{"compound": "MnS", "space_group": "R-3m", "system": "neutral N at an interstitial site, supercell of 28 atoms", "method": "DFT-LDA", "total magnetization of the cell [μB]": 0.997, "largest single-site spin moment (m_max) [μB]": 4.338}
{"compound": "ordered Na0.5Li0.5NbBr6", "space_group": "Pc", "system": "ultrathin sheet, 1 monolayer", "method": "PBE+D3(BJ)", "electron affinity (EA) [eV]": 5.20}
{"compound": "HfZrSn3S5Se5", "space_group": "P3m1", "method": "r²SCAN+rVV10", "remark": "doubtful: it includes the strain energy of another functional's geometry", "mixing enthalpy with respect to P3m1 Zr2Sn3S5Se5 and P3m1 Hf2Sn3S5Se5 [meV per atom]": 1.180}
{"compound": "Mg6AlSn", "space_group": "P-6m2", "system": "Cd substituting for Mg (site 2 of 2), 1 in 18", "method": "DFT (PBEsol)", "remark": "doubtful: it includes the strain energy of another functional's geometry", "substitution energy [eV]": 0.04}
{"compound": "CdSiCTe(11-20) surface", "space_group": "R3m", "system": "thickness t = 5.8 Å", "method": "PET-OMat-S (machine-learned potential)", "surface formation energy [J/m^2]": 0.41}
{"compound": "PdNi2", "space_group": "P-3m1", "method": "PET-OMat-S (machine-learned potential)", "polycrystalline shear modulus in the Voigt-Reuss-Hill approximation [GPa]": 76.79, "polycrystalline Young's modulus (Hill) [GPa]": 202.6, "elastic stiffness constant C11 [GPa]": 303.2, "elastic stiffness constant C12 [GPa]": 139.2, "elastic stiffness constant C13 [GPa]": 115.9, "elastic stiffness constant C33 [GPa]": 332.9}
{"compound": "As3P", "space_group": "Cm", "method": "PET-OMAD-S (machine-learned potential)", "remark": "doubtful: it includes the strain energy of another functional's geometry", "ΔE_mix vs. Cmce P and Cmce As [meV per atom]": 26.16}
{"compound": "Ti2HfCN2", "space_group": "Immm", "method": "DFT (PBEsol)", "remark": "doubtful: it includes the strain energy of another functional's geometry", "ΔE_f [eV per atom]": -1.62}
{"compound": "C15 NaAu2", "system": "neutral Na on the Au site, 24-atom supercell, Na-rich conditions", "method": "DFT (PBE)", "E_form [eV]": -0.18}
{"compound": "ZrSnGe4Si2O16", "space_group": "Cm", "method": "DFT (r2SCAN)", "conduction-band effective mass [m_e]": 0.35}
{"compound": "ordered AgBr0.75Cl0.25", "space_group": "Pm-3m", "method": "DFT (PBE)", "crystallographic density D_x [g/cc]": 6.059, "average nearest-neighbor distance [Å]": 2.893, "unit-cell parameter a [Å]": 5.785, "average distance from Cl to its 6 nearest neighbors [Å]": 2.893, "average distance from Br to its 6 nearest neighbors [Å]": 2.893}
{"compound": "ordered BaZr0.5Ti0.5O3", "space_group": "Fm-3m", "system": "Ta dopant on a Zr site, 1 of 4 replaced", "method": "DFT (r2SCAN)", "remark": "doubtful", "total magnetization of the cell [μB]": 0.332, "largest single-site spin moment (m_max) [μB]": 0.121}